Calculated properties

CsTlI2 [P4/mmm, tetragonal] | r²SCAN+rVV10 | formation energy -1.24 eV per atom
NaZnInCl6 [P-31c, trigonal] | r²SCAN+rVV10 | mean Bader basin volume (Na) 9.3 Å³ | mean Bader basin volume (Zn) 10.2 Å³ | mean Bader basin volume (In) 13.5 Å³ | mean Bader basin volume (Cl) 29.8 Å³
FrPbBiCl6 [P312] | r²SCAN+rVV10 | electron mass (in the ab plane) 0.70 m_e | electron mass (along c) 1.6 m_e
AuAsSe [P21/c, monoclinic] | r²SCAN+rVV10 | bulk over shear modulus 2.20 | longitudinal sound speed 2.79 km/s | transverse sound speed 1.48 km/s | mean sound speed 1.66 km/s | Debye temperature 172 K | minimum lattice thermal conductivity 0.39 W/(m K)